Benchmark for Tb2Co7B3 (P6/mmm)

### Lattice constant a
| source | value | notes |
|---|---|---|
| DFT-PBE | 5.033 Å | calculated |
| experiment | 5.057 Å | 298 K |

### Lattice constant c
| source | value | notes |
|---|---|---|
| DFT-PBE | 12.73 Å | calculated |
| experiment | 12.83 Å | 298 K |
| experiment | 12.846 Å | 298 K |